Calculated properties

crystal, symmetry, system, theory, longitudinal sound velocity v_l (polycrystalline) [km/s], S-wave velocity of the polycrystalline material [km/s], Debye temperature from elastic constants [K], measured
rock salt GaAs, Fm-3m, -, GFN1-xTB (tight binding), 4.044, 1.976, 244.9, "GaAs (F-43m): longitudinal speed of sound = 5.24 km/s, transverse speed of sound = 3.35 km/s (300 K), Debye temperature = 344 K (0 K)"
RbCdBr3, Pm-3m, -, SevenNet-0 (machine-learned potential), 3.071, 1.552, 158.9, -
MoRh3, Pm-3m, at the lattice parameters of NbRh3, MACE-MPA-0 (machine-learned potential), 6.134, 3.571, 478.7, -
ordered NiAl0.75In0.25, Im-3m, -, PET-OMat-S (machine-learned potential), 5.769, 2.973, 421.7, -
InPt, Pm-3m, at the lattice parameters of InRh, PET-OMat-S (machine-learned potential), 4.011, 1.574, 206.7, -
V4Ni4PbSi3, P-43m, -, MACE-MPA-0 (machine-learned potential), 5.547, 2.822, 383.8, -
Rb4VS4, P-43m, -, MACE-MPA-0 (machine-learned potential), 2.235, 1.215, 126.4, -
Cr, Im-3m, -, MACE-MPA-0 (machine-learned potential), 7.231, 4.314, 625.1, "longitudinal speed of sound = 6.65 km/s (isotropic), transverse speed of sound = 4.03 km/s (polycrystal, 293 K), Debye temperature = 630 K (bcc)"